Task: estimate the HISS result for HfTa2NbC4 (Pmmm).
Answer: theoretical band gap 0.0 eV

Q: What does Hartree-Fock give for YAgSe2 (P2/m) (on the lattice of YAgS2)?
A: The theoretical band gap is 7.6 eV.

Task: estimate the optPBE-vdW result for MgZn2S3 (#156) (under biaxial strain of +1% in the (0001) plane, other dimensions fixed).
Answer: ΔE vs. the undeformed cell 1.806 meV atom⁻¹ and average in-plane stress (tensile positive) 1.456 GPa

Q: What does r2SCAN give for Mn3HgTe4 (#1) (-1.5% strain applied along the [010] axis)?
A: The a is 4.520 Å, the b-axis length is 7.286 Å, the lattice constant c is 7.828 Å, the mass per unit volume is 5.641 g/cm^3, the average nearest-neighbor distance ⟨dNN⟩ is 2.735 Å and the shortest Hg nearest-neighbour distance is 2.832 Å.

Task: estimate the PBEsol result for InAl4N5 (#44).
Answer: static dielectric constant 9

Q: What does PET-OMAD-S (machine-learned potential) give for double perovskite Ba2YSbO6 (#225)?
A: The lowest zone-center optical phonon frequency (negative if imaginary) is -47.36 cm-1.

Q: What does MACE-MPA-0+D3(BJ) (machine-learned potential) give for Rb2ThPbS4 (#10)?
A: The G_Hill is 19.20 GPa, the VRH-averaged elastic modulus E is 48.70 GPa, the Poisson's ratio (Voigt–Reuss–Hill average) is 0.268, the longitudinal sound velocity vl (polycrystalline) is 3.428 km/s, the transverse elastic wave velocity in the polycrystal is 1.930 km/s and the Debye characteristic temperature from elastic data is 206.4 K.

Task: estimate the HSE06+D3 result for SiSSe (#46) (at p = 8 GPa).
Answer: theoretical minimum direct energy gap 3.056 eV

Q: What does r2SCAN give for IrIn2 (#225)?
A: The average DOS within approximately ±0.2 eV of the Fermi level is 0.471 states/eV per atom, the ⟨vF⟩ is 8.639 10⁵ m/s, the G_Hill is 35.44 GPa, the VRH-averaged elastic modulus E is 96.85 GPa, the second-order elastic constant C11 is 166.0 GPa and the second-order elastic constant C12 is 98.00 GPa.

Q: What does r2SCAN give for MoRuIrO6 (#156)?
A: The lowest zone-center optical phonon frequency (negative if imaginary) is 151.0 cm-1.

Q: What does MACE-MPA-0 (machine-learned potential) give for Mn2HgSeTe2 (Cm) (remark: not the ground state)?
A: The incompressibility is 40 GPa.

Q: What does PBEsol give for α-AgGaO2 (R-3m) (-3% uniaxial strain along [0001], other dimensions held)?
A: The ΔE vs. the undeformed cell is 16.20 meV atom⁻¹ and the uniaxial stress σ (positive in tension) is -14.62 GPa.

Task: estimate the PBEsol+D3 result for Be2Zn2Te3Se (#5).
Answer: average electron effective mass 0.20 m₀

Q: What does PET-OMat-S (machine-learned potential) give for SrMoF6 (#149)?
A: The V/N is 18 A^3/atom.

Q: What does HSEsol give for Nb4Mo (#87) (biaxial ε∥ = +0.5%, (001) plane)?
A: The V/N is 17 A^3/atom.

Task: estimate the WC result for TaZrC2 (#174).
Answer: V/N 13 A^3/atom